HfSn3S8 (R-3m, #166), at the lattice parameters of TiSn3S8 | DFT-PBE | average nearest-neighbor distance 2.573 Å | mean distance between the hafnium site and the 6 closest atoms 2.558 Å
Ba3Sc2O6 (I4/mmm, #139) | DFT-PBEsol | electron effective mass 1.09 m0
PbGe5 (P3m1, #156) | MACE-MPA-0 (machine-learned potential) | heat of formation 0.13 eV atom⁻¹
A-type yttrium oxide (P-3m1, #164) | GLLB-SC | hole effective mass (harmonic mean over directions) 1.114 m0
ordered In0.5Al0.5N (P3m1, #156), biaxial ε_∥ = -0.5%, (0001) plane | DFT-PBEsol (remark: without LO-TO splitting) | highest phonon wavenumber at q = 0 (without LO–TO splitting) 712 cm-1
ordered Hf0.4Zr0.6C (R-3m, #166), at the lattice parameters of Hf2Ta3C5 | DFT-PBEsol | electronic density of states near the Fermi level (within about 0.2 eV) 0.139 states/eV per atom
Sc4AlBN6 (P3m1) | PW91 | calculated smallest valence-to-conduction band gap at the same k-point 2.153 eV
Pb2FeTaO6 (P4/mmm) | PET-OMat-S (machine-learned potential) | V/N 13.2 Å³ per atom
Mn3PtRu2Sb3 (P3m1, #156) | DFT-PBEsol | electronic density of states near the Fermi level (within about 0.2 eV) 0.678 states/eV per atom | spin polarisation near the Fermi level -1.60 % | maximum spin magnetic moment on a single atom 3.504 μB
SrGe6N8 (Imm2, #44) | PET-MAD-S 1.6 (machine-learned potential) | V/N 13.6 Å³ per atom
In2Al3As4Sb (R3m, #160) | PBEsol+D3 | electron effective mass 0.05 m0
TaMo3S8 (P-6m2, #187), biaxial ε_∥ = +3%, (0001) plane | PBE+D3(BJ) | V/N 18.6 Å³ per atom